According to PET-OMAD-S (machine-learned potential), LaPt2ScZn in I-4m2 has a ΔEf of -0.97 eV/atom.
According to DFT-HSE06, the (010) surface of HgMgS2 in Cm (8.2 Å film) has a surface energy γ of 0.39 J m⁻².